{"formula": "non-crystalline SiO2 with 4.1 surface OH groups per square nanometer", "case": "tricarbonyl(trimethylenemethane)ruthenium adsorbed on a full inhibitor layer of phenylphosphonic acid (bound by PhPO3H2 + OH* → PC6H6O3* + H2O; 3.4 per nm²), slab cell with a surface area of 1.45 nm²", "xc": "transition-state theory on HSE06-D3(BJ)//r2SCAN+rVV10", "remark": "not checked against measurements; one patch of a glass that a learned potential made; the slab has a lower form; with estimated vibrations", "molecular desorption activation energy from the local Arrhenius slope at 250 °C [eV]": 0.49, "base-10 logarithm of the rate constant for desorption of the intact molecule in s⁻¹ at 150 °C": 11.7, "base-10 logarithm of the rate constant for desorption of the intact molecule in s⁻¹ at 250 °C": 12.9}
{"formula": "hydroxylated w-ZnO(0001) with 5.6 bridging OH nm⁻²", "case": "reaction [C6H5N]H* + Hf(NMe2)4 → [C6H5N]Hf(NMe2)3* + HNMe2 (Hf(NMe2)4 = tetrakis(dimethylamido)hafnium) at a full inhibitor layer of aniline (bound by aniline + OH* → C6H6N* + H2O; 4.9 per nm²), 10 Pa gas pressure, 1.44 nm² cell", "xc": "transition-state theory on HSE06-D3(BJ)//r2SCAN+rVV10", "remark": "not checked against measurements; from a constrained structure, not a true saddle; the polar slab has an unscreened field; with estimated vibrations", "log10(k/s⁻¹) from the adsorbed state at 250 °C": -66.5}
{"formula": "H/O/TiN(111) with a full O layer on the next-layer N sites and an H:O ratio of 1:3, H sitting on O", "case": "reaction O-H* + Hf(MeCp)2Me(OMe) → O-Hf(MeCp)2(OMe)* + CH4 (Hf(MeCp)2Me(OMe) = methoxo(methyl)bis(methylcyclopentadienyl)hafnium), 10 Pa gas pressure, 1.62 nm² cell", "xc": "transition-state theory on rev-vdW-DF2//r2SCAN+rVV10", "remark": "this method missed its lab check on sticking probabilities; a lower path may exist", "log10 of the net turnover frequency in s⁻¹ at 150 °C, neglecting competing reactions": -1.8, "log10 of the net turnover frequency in s⁻¹ at 250 °C, neglecting competing reactions": -2.2, "log10 of the net turnover frequency in s⁻¹ at 350 °C, neglecting competing reactions": -2.4, "log10 of the net turnover frequency in s⁻¹ at 450 °C, neglecting competing reactions": -2.5}
{"formula": "wurtzite CoO(0001) with 5.7 bridging OH per nm² (a model of cobalt's native oxide), carrying the product of O-H* + RuCpEt(CO)2 → O-RuEt(CO)2* + CpH", "case": "reaction RuEt(CO)2* + H2 → RuH(CO)2* + C2H6, 1.40 nm² cell", "xc": "rev-vdW-DF2//r2SCAN+rVV10", "remark": "not checked against measurements; this method nearly closes the oxide's gap", "final-state energy with products adsorbed, relative to reactants at infinite separation [eV]": -0.75, "overall reaction energy, separated reactants to separated products [eV]": -0.53, "reaction energy for desorption of the gaseous product [eV]": 0.22}
{"formula": "amorphous HfO2 with 6.7 OH per nm²", "case": "HfCl4 adsorbed on a full inhibitor layer of benzoic acid (bound by PhCOOH + OH* → C7H5O2* + H2O; 5.0 per nm²), less one molecule per cell,, 1.19 nm² cell", "xc": "transition-state theory on ωB97M-V//r2SCAN+rVV10", "remark": "not checked against measurements; one patch of a glass that a learned potential made; with estimated vibrations", "molecular desorption activation energy from the local Arrhenius slope at 250 °C [eV]": 0.54, "base-10 logarithm of the rate constant for desorption of the intact molecule in s⁻¹ at 150 °C": 10.0, "base-10 logarithm of the rate constant for desorption of the intact molecule in s⁻¹ at 250 °C": 11.3, "base-10 logarithm of the rate constant for desorption of the intact molecule in s⁻¹ at 350 °C": 12.1}
{"formula": "bare W(110)", "case": "reaction [C4H9S]* + SiH(NMe2)3 → NMe2* + [C4H9S]SiH(NMe2)2 (SiH(NMe2)3 = tris(dimethylamino)silane) at a full inhibitor layer of butanethiol (bound by BuSH → C4H9S* + ½ H2; 6.1 per nm²), 1.48 nm² cell, gas at 10 Pa", "xc": "transition-state theory on rev-vdW-DF2//r2SCAN+rVV10", "remark": "not checked against measurements; from a constrained structure, not a true saddle; the final products' energy is unknown; with estimated vibrations", "log10 of the net turnover frequency in s⁻¹ at 150 °C, neglecting competing reactions": -119.2, "log10 of the net turnover frequency in s⁻¹ at 250 °C, neglecting competing reactions": -97.2, "log10 of the net turnover frequency in s⁻¹ at 350 °C, neglecting competing reactions": -82.2}
{"formula": "amorphous Si3N4 bearing 4.3 fluorine atoms and 4.3 NH groups per square nanometer", "case": "reaction N-H* + Ru(PhEt)(Et-chd) → N-Ru(PhEt)(Et-chd·H)* (Ru(PhEt)(Et-chd) = (1-ethyl-1,4-cyclohexadiene)(ethylbenzene)ruthenium), 10 Pa gas pressure, 1.16 nm² cell", "xc": "transition-state theory on rev-vdW-DF2//r2SCAN+rVV10", "remark": "this method missed its lab check on sticking probabilities; a lower path may exist; crowded by its periodic images; its edge-sharing tetrahedra may be unusually reactive; one patch of a glass that a learned potential made; the path runs on past a lower product; the product can fall back, so it assumes a further step that takes 1 s; the saddle may be that of another motion; the slab has a lower form; with estimated vibrations", "log10 of the net turnover frequency in s⁻¹ at 150 °C, neglecting competing reactions": -21.8, "log10 of the net turnover frequency in s⁻¹ at 250 °C, neglecting competing reactions": -20.6, "log10 of the net turnover frequency in s⁻¹ at 350 °C, neglecting competing reactions": -19.8, "log10 of the net turnover frequency in s⁻¹ at 450 °C, neglecting competing reactions": -19.3}
{"formula": "clean Mo(110)", "case": "reaction MoF6 → MoF5* + F* at a full inhibitor layer of butanal (bound by butanal → C4H7O* + ½ H2; 5.9 per nm²), 10 Pa gas pressure, 1.54 nm² cell", "xc": "transition-state theory on rev-vdW-DF2//r2SCAN+rVV10", "remark": "not checked against measurements; each molecule is taken to wait as the bound ion; from a constrained structure, not a true saddle; the adsorbed precursor is ionized, so this holds only at about one per cell; the inhibitors move aside, over an unknown barrier; the top may be a constrained point on the way into the layer; with estimated vibrations", "Arrhenius activation energy Ea with the adsorbed state as initial state, T = 400 °C [eV]": 1.71, "log10(k/s⁻¹) from the adsorbed state at 400 °C": -0.6, "log10 of the forward rate per site in s⁻¹ at 400 °C, ignoring the reverse reaction": -2.9}
{"formula": "clean Ru(0001)", "case": "reaction [C4H9S]* + Hf(MeCp)2Me2 → Me* + [C4H9S]Hf(MeCp)2Me (Hf(MeCp)2Me2 = dimethylbis(methylcyclopentadienyl)hafnium) at a full inhibitor layer of butanethiol (bound by BuSH → C4H9S* + ½ H2; 5.7 per nm²), less one molecule per cell,, 10 Pa gas pressure, 1.57 nm² cell", "xc": "transition-state theory on rev-vdW-DF2//r2SCAN+rVV10", "remark": "not checked against measurements; from a constrained structure, not a true saddle; with estimated vibrations", "log10(k/s⁻¹) from the adsorbed state at 250 °C": -32.0}
{"formula": "amorphous Al2O3 with 7.2 OH per nm²", "case": "MoO2Cl2 adsorbed on a full inhibitor layer of (dimethylamino)dimethyl(octyl)silane (bound by SiMe2(nOct)(NMe2) + H* → SiC10H23* + C2H7N; 2.7 per nm²), less one molecule per cell,, 1.11 nm² cell", "xc": "ωB97M-V//r2SCAN+rVV10", "remark": "not checked against measurements; it binds more strongly between the inhibitors; one patch of a glass that a learned potential made; the slab has a lower form", "adsorption energy for molecular (undissociated) adsorption, negative if favorable [eV]": -0.54}
{"formula": "bare Cu(111)", "case": "tetrakis(dimethylamido)hafnium adsorbed on a full inhibitor layer of isopropanol (bound by iPrOH → C3H7O* + ½ H2; 3.4 per nm²), 1.48 nm² cell", "xc": "transition-state theory on r2SCAN+rVV10", "remark": "not checked against measurements; with estimated vibrations", "base-10 logarithm of the rate constant for desorption of the intact molecule in s⁻¹ at 150 °C": 12.7}
{"formula": "clean Ir(111)", "case": "bis(cyclopentadienyl)ruthenium adsorbed, slab cell with a surface area of 1.02 nm²", "xc": "transition-state theory on rev-vdW-DF2//r2SCAN+rVV10", "remark": "this method missed its lab check on desorption; crowded by its periodic images; the adsorbed molecule has a nearly broken bond", "molecular desorption activation energy from the local Arrhenius slope at 250 °C [eV]": 2.02, "base-10 logarithm of the rate constant for desorption of the intact molecule in s⁻¹ at 150 °C": -5.8, "base-10 logarithm of the rate constant for desorption of the intact molecule in s⁻¹ at 250 °C": -1.2, "base-10 logarithm of the rate constant for desorption of the intact molecule in s⁻¹ at 350 °C": 1.9, "base-10 logarithm of the rate constant for desorption of the intact molecule in s⁻¹ at 450 °C": 4.1}
{"formula": "model native oxide of Mo: a-MoO3, 4.1 OH nm⁻²", "case": "reaction O-H* + Ru(tmm)(CO)3 → O-Ru(CO)3(tmm·H)* (Ru(tmm)(CO)3 = tricarbonyl(trimethylenemethane)ruthenium) at a full inhibitor layer of butylphosphonic acid (bound by BuPO3H2 + OH* → PC4H10O3* + H2O; 3.4 per nm²), less one molecule per cell,, slab cell with a surface area of 1.46 nm²", "xc": "rev-vdW-DF2//r2SCAN+rVV10", "remark": "not checked against measurements; a structure isn't fully relaxed; from a constrained structure, not a true saddle; one patch of a glass that a learned potential made; the reference layer relaxed to a lower form", "Ea from the adsorbed state [eV]": 1.75}
{"formula": "non-crystalline Ta2O5 with 4.7 surface OH groups per square nanometer", "case": "reaction O-H* + Ru(PhEt)(Et-chd) → O-Ru(PhEt)(Et-chd·H)* (Ru(PhEt)(Et-chd) = (1-ethyl-1,4-cyclohexadiene)(ethylbenzene)ruthenium), 10 Pa gas pressure, 1.27 nm² cell", "xc": "transition-state theory on HSE06-D3(BJ)//r2SCAN+rVV10", "remark": "r2SCAN+rVV10 missed its lab check on sticking probabilities; a lower path may exist; a structure isn't fully relaxed; one patch of a glass that a learned potential made; the path runs on past a lower product; the product can fall back, so it assumes a further step that takes 1 s; the slab has a lower form", "log10 of the net turnover frequency in s⁻¹ at 150 °C, neglecting competing reactions": -9.5, "log10 of the net turnover frequency in s⁻¹ at 250 °C, neglecting competing reactions": -8.1, "log10 of the net turnover frequency in s⁻¹ at 350 °C, neglecting competing reactions": -8.8, "log10 of the net turnover frequency in s⁻¹ at 450 °C, neglecting competing reactions": -9.8}
{"formula": "Si(100)-(2×1), with one H on each dimer atom", "case": "reaction Si-H* + Hf(OiPr)4 → Si-Hf(OiPr)3* + iPrOH (Hf(OiPr)4 = tetraisopropoxohafnium), 2.36 nm² cell, gas at 10 Pa", "xc": "transition-state theory on HSE06-D3(BJ)//r2SCAN+rVV10", "remark": "r2SCAN+rVV10 missed its lab check on sticking probabilities; with estimated vibrations", "log10(k/s⁻¹) from the adsorbed state at 250 °C": 2.7}